Computed values

Calculations on Cl6 In1 Sc1 [C2] with DFT (LDA) yield a cell volume per atom of 24.2 Å3/atom.
With DFT (PBEsol), we obtain for Mn2FeCo4Ni5 [Pmm2] (+3% biaxial strain in the (001) plane) (remark: doubtful) a ΔE vs. the undeformed cell of 13.39 meV per atom.
With DFT (r2SCAN), we obtain for Si1 W1 [P213] (uniaxial strain ε = +4.5% along [111]) a calculated VBM–CBM gap of 0.00 eV.
Calculations on Cd3 Mg1 S3 Se2 Zn1 [Cm] (Cm chemical order, 37% hetero-pairs) with DFT (r2SCAN) yield a calculated VBM–CBM gap of 1.76 eV.
With DFT (LDA), we obtain for BaZnCd6 [P4/mmm] (-1% biaxial strain in the (110) plane) a DOS within ~0.2 eV of E_F of 0.446 states/eV per atom, a ΔE vs. the undeformed cell of 1.161 meV per atom and an average in-plane stress (tensile positive) of -0.826 GPa.
Calculations on Cd2 Hg1 Mg1 S4 [P3m1] with PET-OMat-S (machine-learned potential) yield a C44 of 16.07 GPa, a Poisson's ratio ν_H in the Hill approximation of 0.350, a longitudinal sound velocity v_l (polycrystalline) of 4.024 km/s, a polycrystalline transverse sound velocity of 1.933 km/s and a Debye characteristic temperature from elastic data of 219.6 K.
With DFT (r2SCAN), we obtain for C4H6N2Se2Ge [Pmmn] an effective mass of electrons of 1.81 m_e.
With DFT (PBEsol), we obtain for AlIn2Sb3 [Imm2] (-2% uniaxial strain along [100]) (remark: doubtful) a ΔE vs. the undeformed cell of 5.047 meV per atom.